formula & space group & theory & result \\
\hline
rhombohedral GeIrSe3 & R-3, #148 & vdW-DF3-opt2 & volume 22 Å³/atom \\
tetragonal CoB2O4 & I-4, #82 & r2SCAN+U & net moment 0.0 μB/atom \\
rhombohedral Ba11Ta4V4O31 & R-3m, #166 & HSE06 & theoretical band gap 4.6 eV \\
tetragonal ScZr2Sb & P4_2/mmc, #131 & r2SCAN & energy of formation -0.5 eV/atom \\
orthorhombic TlPdBr3 & Pbam, #55 & r2SCAN+rVV10 & net moment 0.0 μB/atom \\
hexagonal V4PdP5 & P6_3/mmc, #194 & r2SCAN & net moment 0.0 μB/atom \\
hexagonal MnZn2 & P6/mmm, #191 & PBE & net moment 0.0 μB/atom \\
tetragonal NaFe3N & P4mm, #99 & r2SCAN & density 5.59 g/cm³; energy above competing phases 409 meV/atom; cohesive energy 3.69 eV/atom; states at Fermi level 0.49 per eV per atom \\
cubic HgCr2Se4 & Fd-3m, #227 & HSE06 & volume 23 Å³/atom \\
cubic NiInCl3 & Pm-3m, #221 & r2SCAN+U+rVV10 & energy of formation -0.9 eV/atom \\
Y2Ru2BeB3 & P21 & r2SCAN & density of B p states at the Fermi level 0.139 per eV per atom of any kind \\
Ca2Hf2Si2C & I4/mmm & r2SCAN & energy of formation -0.7 eV/atom \\
LiTiCl4 & I-4m2 & r2SCAN+rVV10 & theoretical least direct gap 0.81 eV \\
rhombohedral KNaPt5Cu2 & R-3m, #166 & r2SCAN & energy of formation -0.3 eV/atom \\
LiH5TeO6 & P1 & r2SCAN+rVV10 & volume 8 Å³/atom \\
NiBe5 & F-43m & PBE & net moment 0.0 μB/atom \\